Mg2In4SeS7 in Cm / r2SCAN+rVV10 / shallow-donor binding energy in the hydrogenic effective-mass approximation 14.0 meV / effective Bohr radius of a hydrogenic donor 40.1 angstrom / static dielectric constant for point-charge screening 12.8
SrGeN2 in P21/c / r2SCAN / shallow-donor binding energy in the hydrogenic effective-mass approximation 20.46 meV / effective Bohr radius of a hydrogenic donor 21.4 angstrom / static dielectric constant for point-charge screening 16.5